At the LDA level, Ga–Sc co-doped polar o-phase Hf₀.₅Zr₀.₅O₂ (Pca2_1) with Ga on 6.25% and Sc on 6.25% of cation sites, compensated by vacancies on 3.12% of O sites (no applied stress, random alloy modelled by one Hf₁₄Zr₁₄Ga₂Sc₂O₆₂ SQS, single-domain, axis convention: 1 the longest axis, 3 parallel to P on the fluorite-referenced branch) (remark: not checked against measurements; a more distorted form of the stress-free polar phase is lower) shows an elastic constant C44 of 68 GPa, an elastic constant C55 of 66 GPa and an elastic constant C66 of 97 GPa.